Simulation summary

gaseous PO2Br, name: bromodioxophosphorus by G0W0@ωB97X-D3(BJ)//ωB97X-D3(BJ) (remark: not checked against measurements) => EB of occupied level 10 (numbered from the HOMO, degenerate levels grouped) 26.5 eV, EB of occupied level 11 (numbered from the HOMO, degenerate levels grouped) 31.3 eV, EB of occupied level 12 (numbered from the HOMO, degenerate levels grouped) 32.8 eV
gaseous NFBr2, name: dibromofluoroamine by G0W0@ωB97X-D3(BJ)//ωB97X-D3(BJ) (remark: not checked against measurements) => EB of occupied level 10 (numbered from the HOMO, degenerate levels grouped) 23.0 eV, EB of occupied level 11 (numbered from the HOMO, degenerate levels grouped) 25.5 eV, EB of occupied level 12 (numbered from the HOMO, degenerate levels grouped) 28.5 eV, EB of occupied level 13 (numbered from the HOMO, degenerate levels grouped) 39.0 eV